DFT results

Task: estimate the r2SCAN meta-GGA result for CsSc2W6Si6N18 (C2/m).
Answer: energy of formation -1.14 eV/atom

Q: What does HSE06 hybrid DFT give for α-Na₃O₄P?
A: The theoretical least direct gap is 5.80 eV.

Q: What does r2SCAN meta-GGA give for Mg2ZnTeS2 (Cmc21)?
A: The shear modulus is 21 GPa and the Young's modulus is 57 GPa.

Q: What does r2SCAN meta-GGA give for GeSi₂ (Cmcm)?
A: The shear modulus is 64 GPa and the Young's modulus is 155 GPa.